## In2GaSb2As in Cm, monoclinic, (010) facet, d_slab = 4.5 Å
MACE-MPA-0+D3(BJ) (machine-learned potential) results
surface formation energy: 0.5 J/m2

## Sn2SeTe in P21/m, sheet, 1 layer
r2SCAN+rVV10 results
CBM depth below vacuum: 3.3 eV

## zinc hexafluorozirconate in Fm-3m, cubic, substitutional oxygen impurity at the fluorine site (O(F)), with 4.17% oxygen
r2SCAN results
net spin magnetisation per cell: 1 μ_B
maximum site-projected spin moment: 0.791 μ_B

## Hg2Zn3S4Se in R3m, rhombohedral, (11-20) facet, d_slab = 4.0 Å
PET-OMAD-S (machine-learned potential) results
surface formation energy: 0.3 J/m2

## ordered BaI0.25Cl1.75 in Pm, monoclinic
r2SCAN results
transverse acoustic velocity vT in polycrystalline form: 1.769 km s⁻¹
Debye temperature (elastic): 187.8 K

## BiSeI in Pnma, (010) surface, 6.3 Å film
PBE+D3(BJ) results
valence band maximum below the vacuum level: 5.5 eV
experiment: BiSeI (Pnma): ionisation energy 6.3 eV (approximate; BiOI contamination observed on sample surface)

## TaVSb2O10 in Cm, monoclinic
PBE0 results
remark: doubtful: it includes the strain energy of another functional's geometry
mixing energy relative to TaSbO5 and VSbO5 in the Pm structure: -5.600 meV per atom

## RbO in Immm, (100) surface, 12.5 Å film
PBE results
CBM depth below vacuum: 1.0 eV

## Nb4C3N in Pm-3m
PBE results
theoretical density: 7.860 g cm⁻³
average nearest-neighbor distance: 2.233 Å
a: 4.466 Å
avg. distance from C to its 6 NNs: 2.233 Å
avg. distance from N to its 6 NNs: 2.233 Å

## InGa2AlP4 in Amm2, orthorhombic, neutral antisite indium on the aluminum sublattice (In(Al)), 32-atom simulation cell, with respect to the elemental phases
PBEsol+D3(BJ) results
remark: doubtful: it includes the strain energy of another functional's geometry
defect formation enthalpy ΔHf: 0.7 eV

## titanium dioxide in Fd-3m, cubic, substitutional gallium impurity at the titanium site (Ga(Ti)), 1/8 substitution
PBE results
a: 8.412 Å
average distance from the impurity site to the 4 nearest atoms: 1.842 Å
volume change per atom: 0.285 %

## antimony phosphate in P21/m, monoclinic, (010) facet, d_slab = 7.3 Å
MACE-MPA-0 (machine-learned potential) results
remark: doubtful
surface formation energy: 0.1 J/m2

## TaPtSe4 in P-3m1, trigonal, substitutional phosphorus impurity at the selenium site (P(Se)) (next to 3 Pt), 1/16 substitution
LDA results
remark: doubtful: it includes the strain energy of another functional's geometry
energy of substitution: 0.4 eV

## ferroelectric lithium tantalate in R3c, rhombohedral, substitutional mercury impurity at the lithium site (Hg(Li)), 1/14 substitution
r2SCAN results
a: 5.201 Å
cell length c: 13.83 Å
average distance from the impurity site to the 6 nearest atoms: 2.559 Å
volume change per atom: 2.680 %

## SrMg2FeH8 in P-3m1, trigonal, (10-10) facet, d_slab = 11.7 Å
HSE06 results
remark: doubtful
calculated VBM–CBM gap: 3.8 eV

## alpha-titanium, (10-10) facet, d_slab = 5.0 Å
CHGNet 0.3.0 (machine-learned potential) results
surface formation energy: 0.6 J/m2
experiment: Ti (P63/mmc): mean surface energy 1.7 J/m²